{"compound": "marcasite-type CuSe₂ (101)/tetragonal InGaAs₂ (100) [zincblende (110)] junction, fit 2", "method": "r2SCAN+rVV10", "remark": "this method failed a lab check: work of separation", "work of separation [J m⁻²]": 0.567}
{"compound": "MoTeS/MoₓW₁₋ₓTe₂ (x = 0.25) van der Waals heterostructure", "method": "r2SCAN+rVV10 with HSE06 band edges", "remark": "unreliable, as it has next to no gap; this method failed a lab check: barrier for holes", "valence band step from the top layer to the bottom layer [eV]": 1.25}
{"compound": "2H-aluminum nitride", "observed": "band gap 6.0 eV (wurtzite, 300 K)", "method": "DFT-HSE06", "calculated bandgap energy [eV]": 5.60}
{"compound": "CaFe2O4-type SrY₂O₄ (001)/orthorhombic Ca₂SnO₄ (101) junction", "method": "r2SCAN+rVV10", "work of separation [J m⁻²]": 1.62, "shortest nearest-neighbour distance across the interface [Å]": 2.19, "interface dipole barrier [eV]": 0.923}
{"compound": "Pbcm CaNb2O4(010) on Pca21 HfO2(210)", "method": "r2SCAN+rVV10 with HSE06 band edges", "valence band step from the substrate to the film [eV]": 3.55, "conduction band step from the substrate to the film [eV]": -0.401}
{"compound": "LiCo₃Ga₄", "space_group": "#47", "method": "DFT-r2SCAN", "formation energy from the elements [eV atom⁻¹]": -0.18}
{"compound": "cubic BAs (111)B/4H-CdBr₂ (0001) [4H polytype] junction", "method": "r2SCAN+rVV10", "work of separation [J m⁻²]": 0.205, "shortest nearest-neighbour distance across the interface [Å]": 3.77}
{"compound": "hexagonal MoC (10-11)/α-Li₃N (10-10) Schottky contact", "method": "r2SCAN+rVV10 with HSE06 band edges", "remark": "this method failed a lab check: a barrier's change between two metals on one substrate", "n-type Schottky barrier [eV]": -0.268, "p-type Schottky barrier [eV]": 2.27}